First-principles data

- Sc4AlN3 (P6_3/mmc, hexagonal): r²SCAN Re ε_r at 633 nm wavelength 0.65, dielectric loss factor ε″ at 633 nm wavelength 7.2
- BaCmAgPo3 (Cmcm, orthorhombic): r2SCAN+rVV10 calculated lowest direct bandgap 1.27 eV
- Sc3ZrCo (C2/m, monoclinic): r²SCAN mean local plus induced spin moment per Zr atom 0.14 μB, mean local plus induced spin moment per Co atom 0.08 μB
- TaNb6Rh2 (C2/m): r²SCAN DOS at E_F 0.72 per eV per atom